{"formula": "densified SiO₂ glass", "case": "one triplet O2 molecule", "xc": "r²SCAN+rVV10", "remark": "not checked against measurements; the glass is a bond-switching model; the search can miss sites where the gas takes an electron or reacts; in some cells a lower path may be missing", "permeation energy barrier ΔE_perm (top of the easiest pathway through the glass, with the free gas as zero), median value for 5 cells [eV]": 1.50, "ZPE-corrected Ea for permeation (energy maximum on the lowest-barrier route through the amorphous solid, relative to the free gaseous permeant, median of 5 cells) [eV]": 1.56, "diffusion energy barrier ΔE_diff (top of the easiest pathway through the glass, with the lowest-energy site as zero), median value for 5 cells [eV]": 1.62, "ZPVE-corrected diffusion energy barrier (top of the easiest percolation path through the glass, lowest-energy site taken as zero, median over 5 cells) [eV]": 1.65}